Calculated properties

## the reaction Si2H6* → 2 SiH3* on Si-terminated CoSi2(111) precovered with 2.7 Me-amd per nm², 1.49 nm² cell, Me-amd: N,N'-dimethylacetamidinate
r2SCAN+rVV10//rev-vdW-DF2 results
remark: the same calculation in rev-vdW-DF2 missed its lab check on clean surfaces' barriers; the layer has a lower arrangement that the search missed; the layer rearranges into a lower form than its reference; no saddle, and the path may rise further
proposed-path E_max relative to infinitely separated product adsorbates: 2.87 eV

## MgO [Fm-3m], Co on Mg's site, net spin 3 μB at charge 0 and 2 μB at charge -1
r2SCAN results
remark: such barriers missed their lab check, and real ones can be far lower
classical electron trapping barrier from configuration-coordinate potential energy curves, defect charge 0 before capture: 0.05 eV
Marcus-theory energy barrier to electron capture, initial charge 0: 0.04 eV
hole capture barrier Eb (classical, CCD, initial charge state q = -1): 1.90 eV
Eb (Marcus), hole capture, q = -1: 1.82 eV

## HZO [Pc, No. 7], Ga substituting for Hf neighboring H at an interstitial site, polar orthorhombic phase, Hf and Zr in alternate (001) planes, charge -1, spin 1/2, about C1 symmetry, nucleus: Ga with 3 O at 1.87 to 1.99 Å and 1 H at 1.90 Å, part of the defect and with the most spin
HSE06 results
remark: this charge is never the stable one; the isotropic part lacks core polarization
isotropic hf interaction constant a of ⁶⁹Ga: 4679 MHz
b(⁶⁹Ga) (axial hf term, A∥ = a + 2b): 78.3 MHz

## gallium zinc oxide (amorphous, 1 Ga per 2 Zn), Ga atom (bonded to 4 O; 3.48 Å from the defect) at interstitial H (charge +1; as a hydroxyl; nearest metals Ga at 2.5 Å, Zn at 2.6 Å, Zn at 2.7 Å, Ga at 2.8 Å and Zn at 3.0 Å)
LAK on r2SCAN geometries results
remark: such values missed their lab check; a learned potential made the glass; includes a lasting rearrangement of the glass
⁷¹Ga quadrupole coupling constant (C_Q): 12.1 MHz

## B diffusion along the Σ5 (001) twist grain boundary in bcc Mo
RPBE results
remark: the same calculation in r2SCAN missed its lab check
Em of interstitial B along [310]: 1.77 eV
Em of interstitial B along [-130]: 1.77 eV

## rhombohedral bismuth(III) telluride, Re substituting for Bi, each chemical potential set to the energy per atom of the pure element
rev-vdW-DF2 with HSE06 band edges results
remark: not checked against measurements
ΔHf (EF = E_VBM + Eg/2): 2.62 eV
energetically most favorable charge state, Fermi level halfway between VBM and CBM: 1 e

## gas-phase protolysis ScCp2Cl + CH3OH → Sc(CH3O)Cp2 + HCl
collision-limit rate theory on r2SCAN-D4//ωB97X-D3(BJ) results
remark: the same calculation in ωB97M-V missed its lab check on rates; no saddle was found, and the real rate may be far lower
log10 of the upper-bound bimolecular rate constant in cm³/(molecule·s) at 100 °C (high-pressure limit): -17.3
log10 of the upper-bound bimolecular rate constant in cm³/(molecule·s) at 200 °C (high-pressure limit): -15.9
log10 of the upper-bound bimolecular rate constant in cm³/(molecule·s) at 300 °C (high-pressure limit): -14.9
log10 of the upper-bound bimolecular rate constant in cm³/(molecule·s) at 400 °C (high-pressure limit): -14.2

## silicon, Pd at an interstitial site, electrically neutral, 1x10^20 defects/cc
r2SCAN + T-matrix and Boltzmann transport results
remark: this method missed its lab check; rough, as an atom is too loosely held to be harmonic
lattice thermal conductivity κL at 300 K for a boundary mean free path of 20 nm: 13.9 W m⁻¹ K⁻¹
lattice thermal conductivity κL at 300 K for a boundary mean free path of 100 nm: 28.1 W m⁻¹ K⁻¹
lattice thermal conductivity κL at 300 K for a boundary mean free path of 1000 nm: 43.8 W m⁻¹ K⁻¹

## zircon (ZrSiO4), La substituting for Zr neighboring the O vacancy, charge 0, spin 1/2, about Cs symmetry, nucleus: Zr with 8 O at 2.10 to 2.28 Å, 3.64 Å from the atom with the most spin
HSE06 results
remark: this charge is never the stable one
quadrupole interaction constant eQV_zz/h for zirconium-91: 24.2 MHz
EFG asymmetry parameter η: 0.60
site spin magnetisation (Voronoi-cell integration): 0.011 electrons
s-projected spin magnetization within the atom's PAW sphere: 0.003 electrons
p-orbital spin population in the atom's PAW sphere: 0.001 electrons
integrated d spin density inside the atomic PAW sphere: 0.007 electrons

## a single Sb adatom at an A step (with a square microfacet) of Ir(111)
transition-state theory on RPBE with r2SCAN+rVV10's prefactor results
remark: the same calculation in r2SCAN+rVV10 missed its lab check on barriers
hop frequency per pathway for crossing the descending step at 25 °C: 1.7e+09 s⁻¹
hop frequency per pathway for crossing the descending step at 100 °C: 7e+09 s⁻¹
hop frequency per pathway for crossing the descending step at 250 °C: 3.5e+10 s⁻¹
hop frequency per pathway for crossing the descending step at 400 °C: 8.6e+10 s⁻¹

## amorphous InGaZnO4 with 6.9 OH per nm², band of the symmetric C-H stretch of CH3 bonded to Al (2 modes per cell) at the reacting site after the step O-H* + AlMe3 → O-AlMe2* + CH4, 1.2 nm² cell
rev-vdW-DF2 results
remark: not checked against measurements; one small patch, and a learned potential made the glass; the product may have lower forms
infrared intensity per cell for polarization perpendicular to the surface: 4.5 km/mol

## 4H-silicon carbide, Mg substituting for Si neighboring P substituting for Si, 4H polytype, charge +1, spin 1, on the quasi-cubic site of Si and the quasi-cubic site of Si, about C1 symmetry, nucleus: Si with 4 C at 1.85 to 1.88 Å, 1.85 Å from the atom with the most spin
HSE06 results
remark: the isotropic part lacks core polarization
²⁹Si isotropic hyperfine coupling constant: 16.1 MHz
anisotropic part b of the silicon-29 hyperfine interaction (where A∥ = a + 2b): -0.45 MHz

## As adsorbed on free-standing single-layer 2H-WS2
HSE06 results
remark: not checked against measurements
neutral defect formation energy relative to bulk As: 2.71 eV

## bare β-Ga2O3(010), ordered monolayer of the alcohol C4H10O (R-OH → RO* + H*, R = butyl, H* on a surface anion)
rev-vdW-DF2 results
remark: this kind of calculation missed its lab check; at one density or more, includes a rearrangement of the surface
surface coverage that minimizes the energy per molecule (out of 1.46, 2.91 and 4.37): 1.46 molecules/nm²

## a 5-layer stack of H-MoTe2 in AbA CaC BcB CaC AbA stacking, sites lettered from the bottom, anions in capitals
HSE06 on r2SCAN+rVV10 geometries results
remark: not checked against measurements
calculated band-gap energy: 1.33 eV

## Ti-doped polar orthorhombic Hf0.25Zr0.75O2 (Pca2₁) with Ti on 6.25% of cation sites, fully relaxed, single Zr23Hf7Ti2O64 SQS
r2SCAN+rVV10 results
density: 6.935 g/cm^3
effective polar-mode frequency: 296 1/cm